DFT-r2SCAN predicts that orthorhombic Co₂Pt (Immm, no. 71) has a magnetization M of 1.45 μ_B/atom.

DFT-r2SCAN predicts that monoclinic SrMgTiO₄ (C2/m, no. 12) has a magnetization M of 0.00 μ_B/atom.

DFT-r2SCAN gives Na4ReO4N (I4) a magnetization M of 0.00 μ_B/atom.

r²SCAN+rVV10 predicts that monoclinic K₂Zn₃(SeO₃)₄ (C2/c, no. 15) has a magnetization M of 0.00 μ_B/atom.

DFT-PBE gives orthorhombic KHf₂O₃N (Cmcm, no. 63) a magnetization M of 0.00 μ_B/atom.

DFT-r2SCAN gives rhombohedral KIn₃S₄ (R3̄m, no. 166) a magnetization M of 0.00 μ_B/atom.

r²SCAN+rVV10 predicts that tetragonal KAg₂AcTe₄ (I4mm, no. 107) has a magnetization M of 0.00 μ_B/atom.

r²SCAN+rVV10 predicts that rhombohedral K₂ThBi₂ (R3̄m, no. 166) has a magnetization M of 0.00 μ_B/atom.

r²SCAN+U gives VSiO4 (I41md) (remark: the magnetic order is undecided) a magnetization M of 0.17 μ_B/atom.

DFT-HSE06 predicts that orthorhombic CuZn₂InS₄ (Pmn2₁, no. 31) has a magnetization M of 0.00 μ_B/atom.

DFT-PBE predicts that hexagonal ScMgPd (P6̄2m, no. 189) has a magnetization M of 0.00 μ_B/atom.

DFT-PBE predicts that trigonal Cs₂ThI₆ (P3̄m1, no. 164) has a magnetization M of 0.00 μ_B/atom.

DFT-r2SCAN predicts that orthorhombic ThCo₂Ni₃ (Cmmm, no. 65) has a magnetization M of 0.57 μ_B/atom.

DFT-PBE gives Ni2Ga (P63/mmc) a magnetization M of 0.00 μ_B/atom.

DFT-r2SCAN gives orthorhombic Lu₃Zn₁₁ (Immm, no. 71) a magnetization M of 0.00 μ_B/atom.

r²SCAN+U predicts that cubic Ba₂LuUO₆ (Fm3̄m, no. 225) has a magnetization M of 0.00 μ_B/atom.

DFT-r2SCAN gives cubic FeCo₇H (F4̄3m, no. 216) a magnetization M of 1.70 μ_B/atom.

DFT-r2SCAN predicts that Pb2CuReO6 (P-1) has a magnetization M of 0.00 μ_B/atom.

DFT-r2SCAN gives gurimite (Ba₃V₂O₈) a magnetization M of 0.00 μ_B/atom.

DFT-r2SCAN gives hexagonal HfFeGe (P6̄2m, no. 189) a magnetization M of 0.00 μ_B/atom.

r²SCAN+rVV10 gives NaV2HS2 (P4/mmm) a magnetization M of 0.00 μ_B/atom.

DFT-r2SCAN gives AgHgAuS2 (P21) a magnetization M of 0.00 μ_B/atom.

DFT-r2SCAN predicts that tetragonal CaGa₂ (I4₁/amd, no. 141) has a magnetization M of 0.00 μ_B/atom.

DFT-PBE predicts that cubic CsCl (F4̄3m, no. 216) has a magnetization M of 0.00 μ_B/atom.